DFT results

At the PBEsol level, AlGaNP [P3m1] (remark: doubtful: the cell and its end members may not have kept one structure) shows an energy of mixing from Al2NP and Ga2NP in the P3m1 structure of 62.77 meV/atom. According to PBEsol, ordered Al₁.₅Ga₀.₅NP [P3m1] (remark: doubtful: the cell and its end members may not have kept one structure) has an energy of mixing from Al2NP and Ga2NP in the P3m1 structure of 33.01 meV/atom.